TS1 for Si–O cleavage by H₃PO₄ in the SiO₂ cluster model Si(OH)₂F-OSiH₃ in aqueous solution (1 further explicit water, etchant at 1 mol/L, associative path; at this point: Si-O forms) was studied in B3LYP-D4/C-PCM, where its Si(central)–O(leaving) bond length equals 1.635 Å, its imag. freq. (abs. value) equals 60 cm⁻¹, its interatomic distance r(Si-O) for the developing bond equals 2.104 Å and its angle between the forming bond and the leaving-group bond equals 84 deg.
Within B3LYP-D4/C-PCM, the second intermediate in the aqueous cleavage of the Si-O bond of Si(OSiH3)(OH)2-OH (a cluster model of SiO2) by HF with H3PO4 (3 further explicit waters, etchant at 1 mol/L, its parts already together, associative path; at this point: adduct) is found to have a Si(central)–O(leaving) bond length of 1.893 Å, a new Si–F bond length of 1.717 Å and an angle θ between the newly formed bond and the bond to the leaving group (LG) of 178 deg.
the second transition state in the aqueous cleavage of the Si-O bond of Si(CH2CH2CF3)(OH)2-OSiH3 (a cluster model of a low-k film or a silane's monolayer) by water (helped by H3PO4) (3 further explicit waters, etchant at 1 mol/L, associative path; at this point: H transfer) was studied in B3LYP-D4/C-PCM, where its Si(central)–O(leaving) bond length equals 1.805 Å and its imag. freq. (abs. value) equals 422 cm⁻¹.
Within B3LYP-D4/C-PCM, the first transition state in the aqueous cleavage of the Si-O bond of SiF3-OAl(OH)2(H2O) (a cluster model of a silicate of Al) by HF2⁻ (3 further explicit waters, etchant at 1 mol/L, associative path; at this point: Si-F forms) is found to have a Si(central)–O(leaving) bond length of 1.566 Å, an imag. freq. (abs. value) of 83 cm⁻¹, an interatomic distance r(Si-F) for the developing bond of 2.432 Å and an angle between the forming bond and the leaving-group bond of 83 deg.
Within B3LYP-D4/C-PCM, the intermediate in the aqueous cleavage of the Si-O bond of Si(CH2OH)(OH)2-OSiH3 (a cluster model of a low-k film or a silane's monolayer) by OH⁻ (3 further explicit waters, etchant at 1 mol/L, associative path; at this point: adduct) is found to have a Si(central)–O(leaving) bond length of 1.774 Å.
Within B3LYP-D4/C-PCM, the second transition state in the aqueous cleavage of the Si-O bond of Si(CH3)2-O in the ring Si(CH3)2O(SiH2O) (a cluster model of a low-k organosilicate) by water (helped by H3PO4) (3 further explicit waters, etchant at 1 mol/L, associative path; at this point: Si-O breaks and 2 H transfers) is found to have a Si(central)–O(leaving) bond length of 2.140 Å and an imag. freq. (abs. value) of 144 cm⁻¹.
Within ωB97X-D3(BJ), the product complex of the gas-phase protolysis Si(OCH3)4 + N2H4 → Si(NHNH2)(OCH3)3 + CH3OH (singlet) is found to have a length of the Si–O bond that is cleaved in the reaction of 3.77 Å, a Mayer bond order for the silicon–oxygen bond that undergoes cleavage in the reaction of 0.00, a length of the H–N bond that is cleaved in the reaction of 2.99 Å, a Mayer bond order for the hydrogen–nitrogen bond that undergoes cleavage in the reaction of 0.00, a Si-N bond distance (bond that forms during the reaction) of 1.70 Å and a Mayer bond order of the Si–N bond formed in the reaction of 1.31.
Within B3LYP-D4/C-PCM, the first intermediate in H₃PO₄-induced Si–O bond rupture in water for a SiF₃–OSi(OH)₃ cluster representing SiO₂ (1 further explicit water, etchant at 1 mol/L, associative path; at this point: adduct) is found to have a Si(central)–O(leaving) bond length of 1.640 Å.
the second transition state in the aqueous cleavage of the Si-O bond of Si(OH)F2-OSiH3 (a cluster model of SiO2) by water (4 further explicit waters, in pure water, associative path; at this point: H transfer) was studied in B3LYP-D4/C-PCM, where its Si(central)–O(leaving) bond length equals 1.678 Å and its imag. freq. (abs. value) equals 480 cm⁻¹.
INT2 of the aqueous acid hydrolysis of the Si–O bond in the SiF₃–OSiH₃ cluster (SiO₂ model) with H₃O⁺ (6 further explicit waters, etchant at 1 mol/L, associative path; at this point: adduct) was studied in B3LYP-D4/C-PCM, where its Si(central)–O(leaving) bond length equals 1.674 Å.
Within B3LYP-D4/C-PCM, the intermediate in the aqueous cleavage of the Si-O bond of Si(OH)3-OSi(CH3)3 (a cluster model of a silylated oxide or low-k film) by acid hydrolysis with H3O⁺ (3 further explicit waters, etchant at 1 mol/L, associative path; at this point: adduct) is found to have a Si(central)–O(leaving) bond length of 1.843 Å.
Within B3LYP-D4/C-PCM, the second transition state in the aqueous cleavage of the Si-O bond of Si(OH)2F-OSi(OH)3 (a cluster model of SiO2) by H3PO4 (4 further explicit waters, etchant at 1 mol/L, associative path; at this point: H transfer) is found to have a Si(central)–O(leaving) bond length of 1.870 Å and an imag. freq. (abs. value) of 464 cm⁻¹.